We ran DFT-r2SCAN on rhombohedral Cr3Ga2Mn2 (R-3m, #166) and found that its shear modulus is 52.1 GPa, its Young's modulus is 131 GPa, its Poisson ratio is 0.26, its density is 6.79 g/cm³, its hydrostatic bulk modulus is 91.9 GPa and its universal anisotropy index is 4.1.
We ran DFT-r2SCAN on trigonal AuCuNb2S4 (P-3m1, #164) and found that its shear modulus is 42.3 GPa, its Young's modulus is 113 GPa, its Poisson ratio is 0.33, its density is 6.49 g/cm³, its hydrostatic bulk modulus is 101 GPa and its universal anisotropy index is 3.9.
We ran r²SCAN+rVV10 on triclinic C9H14CuF3O3S (P-1, #2) and found that its shear modulus is 5.9 GPa, its Young's modulus is 15.5 GPa, its Poisson ratio is 0.31, its density is 1.85 g/cm³, its hydrostatic bulk modulus is 12.8 GPa and its universal anisotropy index is 1.0.
We ran r²SCAN+U on monoclinic Fe4K14O13 (P21/c, #14) and found that its shear modulus is 21.5 GPa, its Young's modulus is 55.7 GPa, its Poisson ratio is 0.30, its density is 2.82 g/cm³, its hydrostatic bulk modulus is 45.4 GPa and its universal anisotropy index is 0.13.